DFT results

an optimally tuned hybrid (PBE-based, with a spin-orbit correction) gives strontium gold tin sulfide (SrAu₂SnS₄) [I222] a theoretical excess of the least direct gap over the band gap, by the optimally tuned hybrid of 0.50 eV.

an optimally tuned hybrid (PBE-based, with a spin-orbit correction) gives Ag₂BeSiTe₄ [I4̄] a theoretical excess of the least direct gap over the band gap, by the optimally tuned hybrid of 0.18 eV.

an optimally tuned hybrid (PBE-based, with a spin-orbit correction) predicts that cesium sodium gold sulfide (CsNa₂AuS₂) [Pnnm] has a theoretical excess of the least direct gap over the band gap, by the optimally tuned hybrid of 0.04 eV.

an optimally tuned hybrid (PBE-based, with a spin-orbit correction) gives PtGeSe [Pca2₁] a theoretical excess of the least direct gap over the band gap, by the optimally tuned hybrid of 0.54 eV.

an optimally tuned hybrid (PBE-based, with a spin-orbit correction) gives orthorhombic ZnSiN2 [Pna21] a theoretical excess of the least direct gap over the band gap, by the optimally tuned hybrid of 0.31 eV.

an optimally tuned hybrid (PBE-based, with a spin-orbit correction) gives AgAsO₃ [R3̄] a theoretical excess of the least direct gap over the band gap, by the optimally tuned hybrid of 0.00 eV.

an optimally tuned hybrid (PBE-based, with a spin-orbit correction) gives ordered Ga₀.₅Al₀.₅Sb [R3m] a theoretical excess of the least direct gap over the band gap, by the optimally tuned hybrid of 0.00 eV.

an optimally tuned hybrid (PBE-based, with a spin-orbit correction) predicts that sulvanite-type Cu₃TaS₄ has a theoretical excess of the least direct gap over the band gap, by the optimally tuned hybrid of 0.52 eV.

an optimally tuned hybrid (PBE-based, with a spin-orbit correction) predicts that cubic Y2O3 [Ia-3] has a theoretical excess of the least direct gap over the band gap, by the optimally tuned hybrid of 0.02 eV.

an optimally tuned hybrid (PBE-based, with a spin-orbit correction) predicts that Si₂BAs [I4̄2d] has a theoretical excess of the least direct gap over the band gap, by the optimally tuned hybrid of 0.00 eV.

an optimally tuned hybrid (PBE-based, with a spin-orbit correction) gives scheelite-type BaMoO₄ a theoretical excess of the least direct gap over the band gap, by the optimally tuned hybrid of 0.00 eV.

an optimally tuned hybrid (PBE-based, with a spin-orbit correction) predicts that AlGeSe₃ [P3̄1m] has a theoretical excess of the least direct gap over the band gap, by the optimally tuned hybrid of 0.31 eV.

an optimally tuned hybrid (PBE-based, with a spin-orbit correction) gives SrB2O4 [Pbcn] a theoretical excess of the least direct gap over the band gap, by the optimally tuned hybrid of 0.10 eV.

an optimally tuned hybrid (PBE-based, with a spin-orbit correction) predicts that Mg2CdWO6 [P21] has a theoretical excess of the least direct gap over the band gap, by the optimally tuned hybrid of 0.09 eV.

an optimally tuned hybrid (PBE-based, with a spin-orbit correction) predicts that USb₂O₆ [C2/m] has a theoretical excess of the least direct gap over the band gap, by the optimally tuned hybrid of 0.00 eV.

an optimally tuned hybrid (PBE-based, with a spin-orbit correction) predicts that GeNb₂O₆ [C2/c] has a theoretical excess of the least direct gap over the band gap, by the optimally tuned hybrid of 0.07 eV.